DFT results

When an O atom (bonded to 2 In and 1 Ga; 3.16 Å from the defect) at interstitial H (charge -1; as a hydroxyl; nearest metals Zn at 2.6 Å, Zn at 2.7 Å, In at 3.0 Å, Ga at 3.5 Å and In at 3.8 Å) in amorphous InGaZnO4 of low density (4.75 g/cm³) is calculated with HSE06 on r2SCAN geometries (remark: such values missed their lab check; a learned potential made the glass; the structure isn't a minimum in HSE06; metals trap two of the electrons, and in HSE06 such forms are almost never as stable as charge +1; includes a lasting rearrangement of the glass), the electric quadrupole coupling constant C_Q of the O-17 nucleus is 5.17 MHz.

When the reaction 21/2 [AlH(CH3)2]2(g) + 9/4 [CuCl]4(g) → Cu9Al4(s) + 8 Al(CH3)3(g) + 9 Al(CH3)2Cl(g) + 21/2 H2(g) is calculated with optB88-vdW//rev-vdW-DF2 (remark: this method missed its lab check, putting depositions too far uphill), the electronic energy change of the reaction, ΔE is -6.68 eV, the thermodynamic driving force as ΔG of reaction at 200 °C, each gas at 1 bar is -17.23 eV, the thermodynamic driving force as ΔG of reaction at 300 °C, each gas at 1 bar is -19.25 eV and the thermodynamic driving force as ΔG of reaction at 400 °C, each gas at 1 bar is -21.28 eV.

When a substitutional oxygen impurity at the carbon site complexed with a substitutional sulfur impurity at the carbon site in 4H-SiC (4H polytype, charge +2, on the C site with 4 Si at 1.89 Å, atom: Si with 2 C at 1.87 to 1.88 Å, 1 O at 1.95 Å, 1 Si at 2.41 Å and 1 S at 2.46 Å, 2.0 Å from the defect) is calculated with HSE06 ΔSCF on r2SCAN geometries (remark: such values missed their lab check; the frozen core may make Si's shifts 10 to 20% too large), the Si 2p core-level shift relative to the same site in the perfect crystal is 1.32 eV and the Si 2p binding energy minus its site-averaged value in the defect-free lattice is 1.34 eV.

We ran DFT-HSE06 on a substitutional sulfur impurity at the oxygen site complexed with a zinc vacancy in wurtzite ZnO (in its lowest form at each charge) (remark: not checked against measurements) and found that its V_rel (q = 0) is 4.8 Å3, its strain derivative of the formation energy in charge state 0 under tensile biaxial strain in the (001) plane is -81 meV/%, its rate of change of the formation energy with uniaxial-stress tensile strain along [100], q = 0, lowest value over orientations is -39 meV/% and its dE_f/dε for uniaxial stress ∥ [100] (ε > 0 in tension, q = 0, max. over orientations) is -15 meV/%.

When the etch step Cl(g) → Cl (on the site's own Si), with the surface's Si-Si and Si-Si (the named bond) parted, and Si-Cl formed (the first reaction of Cl• near the Si-Si back bond of (*Si)2SiCl2; once the site has reacted with 1 Cl2) on Si(111), with one Cl on each top Si atom (1.15 nm² cell) is calculated with r2SCAN+rVV10 (remark: an adsorbed atom starts beneath the surface; includes the strain of a crowded layer), the ZPE(TS) − ZPE(adsorbed state) is -0.01 eV.

We ran harmonic transition-state theory on optB88-vdW//rev-vdW-DF2 on the reaction Hf(NH)I₂* + H* → Hf(NH)I* + HI* on the Hf/N-terminated HfN(100) surface (remark: the same calculation in rev-vdW-DF2 missed its lab check on barriers; a lower minimum lies just before the saddle; the saddle is mainly another motion than the bond's breaking; a reactant or product has no intact minimum) and found that its log10 of the forward rate constant in site⁻¹ s⁻¹ at 200 °C and unit coverages is -18.1, its log10 of the forward rate constant in site⁻¹ s⁻¹ at 300 °C and unit coverages is -12.5 and its log10 of the forward rate constant in site⁻¹ s⁻¹ at 400 °C and unit coverages is -8.5.

We ran RPBE//r2SCAN+rVV10 on the reaction O-H* + O-ZrCl3* → (O)2ZrCl2* + HCl (later ligand exchange; following O-H* + ZrCl4 → O-ZrCl3* + HCl; the grafted Zr is bonded to one O and two OH of the surface) on hydroxylated (0001) surface of hexagonal La₂O₃ with 10.0 OH groups per nm² (1.20 nm² cell) (remark: r2SCAN+rVV10 missed its lab check on barriers; a lower path may exist; may be largely strain; other bonds change too) and found that its forward reaction barrier, E_a,fwd is 1.60 eV and its reverse barrier height with respect to an intermediate is 1.01 eV.

When polar orthorhombic Hf₀.₅Zr₀.₅O₂ (space group 29) with cation-site Mg at 3.12% and compensating O vacancies on 1.56% of the O sublattice ((001) film at +1% biaxial strain, one quasi-random Zr16Hf15MgO63 cell, uniform polarization reversal with oxygen crossing the cation planes, through Pbcm) is calculated with r2SCAN+rVV10, the transition-state volume per cation is 33.10 Å3 and the calculated band-gap energy (at the transition state) is 3.81 eV.